Calculated properties

With RPBE on rescaled r2SCAN geometries, we obtain for a free-standing 0.71 nm thick (001) film of TiSi2 (space group Cmcm) (4 atomic layers, 300 K, current along [1-10]) (remark: not checked against measurements) a ballistic conductance per unit width of 5.19 G₀/nm, a ballistic electrical conductance divided by cross-section area of 0.559 ×10¹⁵ S/m², a ballistic conductance per unit area normalised by its bulk value of 2.35 and a conductivity ratio σ/σ_bulk assuming equal, constant relaxation times of 2.90.
With RPBE//r2SCAN+rVV10, we obtain for the ligand transfer F* + PCl3 → Cl* + PFCl2, which hands Cl to a top Ga atom (originally bonded to 3 F and 2 O) on surface-fluorinated β-Ga2O3(010), 11.6 F nm⁻² (1.37 nm² slab cell) (remark: not checked against measurements; the surface is metastable, as it has a lower form) an adsorption energy of the unreacted molecule (negative = exothermic) of 0.27 eV, a reaction energy at infinite separation of both reactants and products of -0.37 eV, an energy of the adsorbed product state with respect to the separated reactants of 0.09 eV, an E_des(product) of -0.46 eV and a reaction energy from the separated reactants to the separated products, in the surface's lowest form found of -0.45 eV.
Calculations on a C atom (bonded to H and 2 C, and to Al of the surface) of intact adsorbed phenol on bare RuAl(110) surface (adsorbed at a surface density of 1.00 × 10¹⁴ per cm²) with r2SCAN on r2SCAN+rVV10 geometries yield an initial-state Bader charge of C (no core hole) of -0.19 e, a C Bader charge (core-hole state, incl. hole charge) of -1.32 e and a screening electrons gained by the adsorbate with the core hole (Bader count, which overstates charge transfer) of 0.72.
With HSE06 ΔSCF on r2SCAN geometries, we obtain for an In atom (with a share of the trapped electrons; neighbours O at 2.07, 2.16 and 2.23 Å; nearest metal Ga at 2.64 Å; 1.25 Å from the defect) at an O vacancy (charge 0; the missing O was bonded to 1 In, 1 Ga and 1 Zn; nearest metals In at 1.3 Å, Ga at 1.7 Å, Zn at 3.2 Å, In at 3.4 Å and Zn at 3.5 Å) in amorphous indium gallium zinc oxide with an atomic ratio of In:Ga:Zn = 1:2:1 (remark: not checked against measurements; a learned potential made the glass; includes a lasting rearrangement of the glass) a ΔEB(In 3d) with respect to the pristine-film In average of 0.20 eV.
With rev-vdW-DF2, we obtain for solid Mn(C5H5)(C3H2F2)(CO)2 (C3H2F2 has SMILES C=C=C(F)F) (molecular crystal, sp. gr. P-1, Z(primitive) = 2) (remark: this method missed its lab check on differences between like compounds) a ΔZPE of sublimation of -2.7 kJ mol⁻¹.
With PBEsol, we obtain for F interface diffusion at the Cu(111) ∥ β-Si3N4(0001) CSL interface (9:1 coincidence cell, rotation angle 0°, Si3N4 strained by -0.3% and -0.3%) (remark: the same calculation in r2SCAN missed its lab check; an idealized interface) a vacancy-mediated migration barrier of substitutional F on Cu sites along [-101], as an F–vacancy pair of 2.16 eV, a vacancy-mediated migration barrier of substitutional F on Cu sites along [1-21], as an F–vacancy pair of 2.16 eV, a F_i migration barrier, [-101] direction of 1.86 eV and a F_i migration barrier, [1-21] direction of 1.86 eV.
Calculations on the gas-phase conversion of Nb(CH3)3Cl2 to Nb(NH2NH)(CH3)2Cl2 via protonolysis by N2H4 with release of CH4 with transition-state theory with Eckart tunneling on ωB97M-V//ωB97X-D3(BJ) (remark: this method missed its lab check on rates) yield a log₁₀ reaction probability per collision (100 °C, high-pressure limit) of -8.7, a log₁₀ reaction probability per collision (200 °C, high-pressure limit) of -8.3, a log₁₀ reaction probability per collision (300 °C, high-pressure limit) of -8.0 and a log₁₀ reaction probability per collision (400 °C, high-pressure limit) of -7.7.
Calculations on the aluminum-hydrogen pair (Al_La–H_i) in hexagonal lanthanum oxide (space group P-3m1) (charge -1, Cs symmetry, local vibrational mode: the 3rd highest of 7) with r2SCAN yield a fractional contribution of the defect's hydrogen atom to the kinetic energy of the mode of 0.83, a fraction of the mode's kinetic energy on one O atom 1.78 Å from the defect Al atom of 0.06, a fractional contribution of the defect's aluminum atom to the kinetic energy of the mode of 0.02 and an angle between the c axis and the displacement of the defect H atom of 21 degrees.
With vdW-DF2, we obtain for methanol adsorbed on clean IrO2(110) (intact molecule, surface coverage 0.83 nm^-2) (remark: the same calculation in r2SCAN+rVV10 missed its lab check; the thin slab distorts) an energy of adsorption, negative when adsorption is favorable of -1.72 eV.
Calculations on the reaction Co(tmeda)(C2H5)Cl* → Co(tmeda)(C2H4)Cl* + H* on Co(0001) (tmeda: tetramethylethylenediamine) with harmonic transition-state theory on rev-vdW-DF2 (remark: this method missed its lab check on barriers; a bond is so stretched that an adsorbate may be little more than its pieces; the barrier may be far too high, as the path may not begin at the reactant's lowest pose; further bonds break past the saddle) yield a log10 kb (s⁻¹ per site, unit coverages) at 300 °C of -6.2.
With HSE06, we obtain for oxygen interstitial close to the amorphous La2O3/amorphous SiO2 interface (4.4 Å from interface 1 in the amorphous La2O3 layer, with 2 La and 1 Si nearest neighbors at charge +2 versus 2 La and 1 Si at charge -2) (remark: one site in one model; the defect moves or rebonds away from this site; its depth differs with its charge) a net magnetic moment (spin only) in charge state +2 of 0.00 μ_B, a shortest interatomic distance from the O atom to a bonded neighbour, Si, charge state +2 of 1.592 Å and a net atomic charge on the O atom from IAO population analysis, charge state +2 of -0.88 e.
Calculations on a Ga atom (bonded to 5 O; 3.52 Å from the defect) at an O vacancy holding one H (charge +1; as H on metal; the missing O was bonded to 2 Ga and 1 Zn; nearest metals Ga at 1.7 Å, Zn at 1.8 Å, Ga at 3.0 Å, Zn at 3.3 Å and Ga at 3.5 Å) in amorphous Ga-Zn oxide (Ga:Zn = 2:1) with LAK on r2SCAN geometries (remark: such values missed their lab check; a learned potential made the glass) yield a ⁷¹Ga quadrupolar coupling constant C_Q of 15.7 MHz.
With r2SCAN, we obtain for nickel on the boron site in zinc-blende boron arsenide (net charge +1 e) (remark: rough, as its electronic state depends on the k-points) a minimum principal value of the onsite force-constant tensor Φii of the nickel atom of 13.1 eV/Å², an on-site force constant of Ni along the intermediate principal axis of 13.2 eV/Å² and an on-site force constant of Ni along the stiffest direction of 22.1 eV/Å².
Calculations on an ordered monolayer of the phosphonic acid C8H19O3P (R-PO(OH)2 → RPO3H* + ½ H2, R = octyl) on bare Ni(111) surface (packing density 3.85 molecules/nm², 1 per supercell) with optB88-vdW on rev-vdW-DF2 geometries (remark: not checked against measurements; noisy by about 0.05 eV) yield a Φ_bare of 5.39 eV.
Calculations on the aluminum-silicon pair (Al_Zr–Si_Hf) in HZO (HfZrO4) (space group Pc) (polar orthorhombic phase, Hf and Zr in alternate (001) planes, charge 0, spin 1/2, about C1 symmetry, nucleus: Hf with 7 O at 2.09 to 2.25 Å, 3.66 Å from the atom with the most spin) with DD-PBE0 on HSE06 geometries (remark: a lower, rearranged state exists) yield an integrated spin magnetization in the atom's Voronoi volume of -0.001 electrons.
Calculations on a Ga atom (bonded to 4 O at 1.81 to 1.86 Å) in amorphous Ga-Zn oxide (Ga:Zn = 1:2) (defect-free, quenched sample 4) with LAK on r2SCAN geometries (remark: such values missed their lab check; a learned potential made the glass) yield a ⁷¹Ga quadrupolar coupling constant C_Q of 12.3 MHz.
With PBEsol ΔSCF on r2SCAN geometries, we obtain for Hf on Al's site next to interstitial N in wurtzite AlN (space group P63mc) (charge -2, atom: N with 5 Al at 1.94 to 2.05 Å, 1 Hf at 2.12 Å and 3 N at 2.28 to 2.31 Å, part of the defect) (remark: such values missed their lab check) a change in nitrogen 1s binding energy from its perfect-crystal value of -2.89 eV.
Calculations on the reaction O-Zr(C5H5)(NMe2)2* + H2O → O-Zr(C5H5)(NMe2)(OH)* + HNMe2 (co-reactant's ligand exchange; following O-H* + ZrCp(NMe2)3 → O-Zr(C5H5)(NMe2)2* + HNMe2; the grafted Zr is bonded to two O and one OH of the surface) on hydroxylated monoclinic HfO2(001), with 7.6 bridging OH per nm² (1.06 nm² cell) with r2SCAN+rVV10 yield a calculated HOMO–LUMO gap of the thin slab before reaction (including surface states) of 3.65 eV and a calculated thin-slab band gap including surface states at the transition state of 3.49 eV.
With HSE06, we obtain for gallium on the hafnium site near the interface of a-HfO2 on a-InGaZn4O7 (1.0 Å into the amorphous HfO2 from interface 1, at a site bonded to 7 O, Fermi level at the VBM of amorphous InGaZn4O7, against α-Ga and hcp Hf) (remark: one site in one model; a hybrid's energy for a metal is a doubtful reference; not checked against measurements) a ΔHf (q = 0) of 7.77 eV and a ΔHf (q = -1) of 8.30 eV.
With r2SCAN+rVV10, we obtain for the etch step (*N)(*O)2Si(NH2) + HF(g) + NH3(g) → (*N)(*O)SiF(NH2) + *OH + NH3(g) (HF breaking the Si-O back bond, with NH3 as the proton's relay) on amorphous Si2N2O with NH2, OH and NH surface densities of 1.7, 3.4 and 3.4 nm⁻², respectively (Si center, neighbors before reaction O (1.63 Å), O (1.64 Å), N (1.71 Å) and N (1.72 Å), scission of the 1.63 Å bond, 1.18 nm² cell) (remark: this method missed its lab check on barriers; a better way to the gas may need less; a higher saddle may lie on the way; a proton is already shared or passed in the adsorbed state; its edge-sharing tetrahedra may be unusually reactive; one patch of a glass that a learned potential made; one site of one small amorphous model; other bonds change too; the saddle covers only a later part of the step; the surface is metastable, as it has a lower form) an overall Ea (max. rise from any state to a later one, incl. desorption) of 1.36 eV.
Calculations on the etch step (*Si)2(*SiH)Si(NH2) + HF(g) + H2O(g) → (*Si)2SiF(NH2) + *SiH2 + H2O(g) (HF breaking the Si-Si dimer bond, with H2O as the proton's relay) on Si(100)-(2×1) surface with one NH2 and one H per dimer (all NH2 on the same side of the dimer row) (A_cell = 1.18 nm²) with RPBE//r2SCAN+rVV10 (remark: r2SCAN+rVV10 missed its lab check on barriers) yield an E(TS) − E(adsorbed reactants) of 2.11 eV.
Calculations on Ir interstitial in a-TiSi2O6 (for q = -1, averaged over cells with only the lowest-energy site of each counted) with r2SCAN (remark: a learned potential made the glass) yield a QTAIM charge of Ir of -0.04 e and a total spin moment M_tot of 0.0 μ_B.
Calculations on MgZnO2 (Pmc2₁) with 12.5% Hf substitution for Zn (2.6×10²¹ cm⁻³) (atomically ordered alloy, neutral dopants on a regular lattice, r2SCAN cell of the dopant-free crystal, SOC off) with LAK on r2SCAN geometries (remark: not checked against measurements; the host is distorted throughout the cell) yield a centre of the Hf d level in the conduction band measured from the top of the valence band of 6.65 eV, a lower edge of the Hf d level in the conduction band relative to the VBM of 5.61 eV, an upper edge of the Hf d level in the conduction band relative to the VBM of 7.79 eV, an occupied fraction of the conduction-band hafnium d level of 0.0 % and a projection of the conduction-band Hf d level onto the Hf atom of 52 %.
With r2SCAN on HSE06 geometries, we obtain for the carbon-fluorine pair (C_O–F_O) in bixbyite indium oxide (space group Ia-3) (charge 0, spin 1/2, about C1 symmetry, nucleus: In with 4 O at 2.11 to 2.23 Å and 1 C at 2.17 Å, 2.17 Å from the atom with the most spin) (remark: this charge is never the stable one; the isotropic part lacks core polarization) a Fermi contact hyperfine parameter a of ¹¹⁵In of 46.0 MHz and an axial hyperfine parameter b for indium-115 (with A∥ = a + 2b) of 17.4 MHz.
With TASK, we obtain for an O vacancy near the interface of monoclinic ZrO2(001) on amorphous SiO2 (4.6 Å into the amorphous SiO2 from interface 2, at a site bonded to 2 Si) (remark: one site in one model; a metastable level in HSE06; not converged with the cell's size; the same calculation in HSE06 missed its lab check) a (+2/+1) charge transition level above the VBM of monoclinic ZrO2 of 2.67 eV.
With RPBE//rev-vdW-DF2, we obtain for atomic I adsorbed on Si-terminated MnP-type RhSi(011) (axes b < a < c) precovered with 4.4 CH2CHCH2 per nm² (1.58 nm² cell) (remark: the same calculation in rev-vdW-DF2 missed its lab check on clean surfaces) an Ead (negative = bound) of -0.95 eV and a shift in adsorption energy vs. the clean surface (positive if weaker) of 0.96 eV.
Calculations on a Zn atom (bonded to 4 O; 3.37 Å from the defect) at an O vacancy (charge +2; the missing O was bonded to 2 Ga and 2 Zn; nearest metals Ga at 1.8 Å, Ga at 2.0 Å, Zn at 2.1 Å, Zn at 2.6 Å and Zn at 3.4 Å) in amorphous Ga-Zn-O with Ga:Zn = 1:1 with LAK on r2SCAN geometries (remark: such values missed their lab check; a learned potential made the glass; the sign means little, as η is near 1) yield a ⁶⁷Zn quadrupole coupling C_Q (eQV_zz/h) of -20.4 MHz.
Calculations on SiH3SiH2 adsorbed on Ni/Si-terminated NiSi(111) precovered with 6.9 Cl per nm² (1.16 nm² cell) with r2SCAN+rVV10//rev-vdW-DF2 (remark: the same calculation in rev-vdW-DF2 missed its lab check on clean surfaces) yield an E_f (vs. SiH4(g), H2(g)) of -0.75 eV and a shift in adsorption energy vs. the clean surface (positive if weaker) of 0.32 eV.
Calculations on Ta on Zn's site in zinc-blende ZnS (space group F-43m) (in the growth that favours it most, with chemical potentials relative to the elements of -0.25 eV for Ta and -0.12 eV for Zn) with r2SCAN with HSE06 band edges (remark: an unsure finite-size correction; not checked against measurements) yield a defect formation energy of the +3 charge state for EF at the valence band edge of -1.49 eV.
Calculations on substitutional tellurium in diamond-cubic germanium (space group Fd-3m) (q = +1, S = 1/2, n_def = 1 × 10²⁰ cm⁻³, no scattering by free electrons or holes) with PBEsol (partly with r2SCAN force constants) + T-matrix and Boltzmann transport (remark: the same calculation in r2SCAN missed its lab check on dopants that give free carriers; leaves out scattering by the defect's spin or reorientation; from a small supercell, whose images affect the defect strongly; the host's gap nearly or wholly closes in this functional) yield a κL (300 K, boundary MFP 20 nm) of 5.97 W/m-K, a κL (300 K, boundary MFP 100 nm) of 11.2 W/m-K and a κL (300 K, boundary MFP 1000 nm) of 19.2 W/m-K.
With rev-vdW-DF2, we obtain for SiH3CH3 on Co/Si-terminated CoSi2(110) (remark: some starts fell apart, so it may be short-lived) a C–H bond length in the adsorbate of 1.10 Å, a C–Si bond length in the adsorbate of 1.88 Å and a r_max(Si–H), adsorbate-internal bonds of 1.50 Å.
With r2SCAN+rVV10, we obtain for one H2 molecule in amorphous Y2Si2O7 network (at one cell's bottleneck, in a ring of 3 Y, 2 Si and 5 O atoms, centred 1.8 Å from the nearest atom of the undisturbed glass, closest contact H to O 1.93 Å, at the transition state) (remark: a learned potential made the glass; bonds of the glass change) a total Bader charge of the molecule of -0.03 e, a length of the intramolecular bond (r_intra) of 0.743 Å, a maximum host-atom displacement of 0.59 Å and a glass-network distortion energy ΔE_dist of 0.62 eV.